A sheet of Ga2SeS was studied in DFT (PBEsol) (remark: doubtful: it includes the strain energy of another functional's geometry), where its alloy formation energy referenced to the corresponding GaSe and GaS sheets equals 2.875 meV/atom.